Calculated properties

Ba2PtCu [P21/m] / HSE06 / transverse sound velocity v_t of the polycrystalline aggregate: 1.405 km s⁻¹ / Debye characteristic temperature from elastic data: 146.9 K
Y2AsSb [P-3m1] / PET-MAD-S 1.6 (machine-learned potential) / transverse sound velocity v_t of the polycrystalline aggregate: 2.858 km s⁻¹ / Debye characteristic temperature from elastic data: 311.2 K
Rb2Ag2HfS4 [C222] / PBEsol / transverse sound velocity v_t of the polycrystalline aggregate: 1.651 km s⁻¹ / Debye characteristic temperature from elastic data: 184.2 K
Sr3PbH2 [Cmcm, No. 63] / HSE06 / transverse sound velocity v_t of the polycrystalline aggregate: 2.020 km s⁻¹ / Debye characteristic temperature from elastic data: 220.2 K